RuP2 (Immm) / PBE / density of states within about 0.4 eV of the Fermi level: 0.321 states/eV per atom
AlB2-type YB2 (P6/mmm, #191) / PBE / density of states within about 0.4 eV of the Fermi level: 0.329 states/eV per atom
Ba (I4/mmm, #139) / r2SCAN / density of states within about 0.4 eV of the Fermi level: 1.419 states/eV per atom / Drude plasma energy (mean over directions): 2.902 eV / resistivity times mean free path, ρλ (mean over directions): 25.38 10⁻¹⁶ Ω m² / energy relative to the bcc structure: 0.25 meV/atom
B2 ScCu / PBEsol / density of states within about 0.4 eV of the Fermi level: 0.805 states/eV per atom / shear modulus (Hill average): 43.43 GPa / Young's modulus (Hill average): 113.5 GPa / elastic constant C11: 141.7 GPa / elastic constant C12: 76.21 GPa / elastic constant C44: 52.48 GPa
ScRh3 (Pm-3m, #221) / LDA / density of states within about 0.4 eV of the Fermi level: 0.888 states/eV per atom
alpha-Ta / PBE / density of states within about 0.4 eV of the Fermi level: 1.273 states/eV per atom
B32 LiAl / r2SCAN / density of states within about 0.4 eV of the Fermi level: 0.144 states/eV per atom / Drude plasma energy (mean over directions): 2.516 eV / resistivity times mean free path, ρλ (mean over directions): 42.04 10⁻¹⁶ Ω m²
fcc In / PBE / density of states within about 0.4 eV of the Fermi level: 0.496 states/eV per atom
pyrite-type PtSb2 (Pa-3) / r2SCAN / density of states within about 0.4 eV of the Fermi level: 0.138 states/eV per atom
CaAg (P4/mmm, #123) / r2SCAN / density of states within about 0.4 eV of the Fermi level: 0.637 states/eV per atom
AuAlGa (F-43m), 1 + 1 superlattice / r2SCAN / density of states within about 0.4 eV of the Fermi level: 0.276 states/eV per atom / shear modulus (Hill average): 30.73 GPa / Young's modulus (Hill average): 84.29 GPa / highest zone-centre vibration of the computed cell: 230.5 cm⁻¹ / Drude plasma energy (mean over directions): 8.040 eV / resistivity times mean free path, ρλ (mean over directions): 10.03 10⁻¹⁶ Ω m²
Y2SeS (P4/mmm, #123) / PBEsol / density of states within about 0.4 eV of the Fermi level: 0.438 states/eV per atom / shear modulus (Hill average): 40.45 GPa / Young's modulus (Hill average): 106.3 GPa / highest zone-centre vibration of the computed cell: 263.4 cm⁻¹ / energy of mixing from YS and YSe in the Fm-3m structure: 24.91 meV/atom / Poisson's ratio (Hill average): 0.314